Formula & Case & Method & Remark & Result \\
\hline
(2×1) phase of H-covered Si(001) & reaction H* + H* → H2(g) (recombinative desorption) at facing atoms of two dimer rows (Si-H and Ge-H), in-plane supercell area 2.36 nm² & transition-state theory on HSE06-D3(BJ)//r2SCAN+rVV10 & r2SCAN+rVV10 missed its lab check on barriers; the path was followed in a higher electronic state & log10 of k in 1/s for the activated step at a temperature of 400 °C -3.7; log10 of k in 1/s for the activated step at a temperature of 600 °C 0.2; log10 of k in 1/s for the activated step at a temperature of 800 °C 2.7; log10 of k in 1/s for the activated step at a temperature of 1000 °C 4.4 \\
otherwise H-saturated Si(001)(2×1) containing rebonded SB steps & reaction GeH3CH3(g) → GeH2CH3* + H* (dissociative adsorption) at two neighbouring rebonded atoms at a step's foot (bare Si and bare Si), in-plane supercell area 4.73 nm² & transition-state theory on HSE06-D3(BJ)//r2SCAN+rVV10 & r2SCAN+rVV10 missed its lab check on barriers & log10 of the surface reaction rate constant in s⁻¹, starting from the adsorbed state, at 800 °C 11.7; log10 of the surface reaction rate constant in s⁻¹, starting from the adsorbed state, at 1000 °C 11.8 \\
amorphous SiO2 with 4.1 OH per nm² & reaction O-H* + O-WF5* → (O)2WF4* + HF (later ligand exchange; following O-H* + WF6 → O-WF5* + HF; the grafted W is bonded to one O of the surface), 1.45 nm² cell & transition-state theory on RPBE//r2SCAN+rVV10 & r2SCAN+rVV10 missed its lab check on barriers; one patch of a glass that a learned potential made & log10 of k in 1/s for the activated step at a temperature of 100 °C -8.3; log10 of k in 1/s for the activated step at a temperature of 200 °C -4.3; log10 of k in 1/s for the activated step at a temperature of 300 °C -1.7; log10 of k in 1/s for the activated step at a temperature of 400 °C 0.1 \\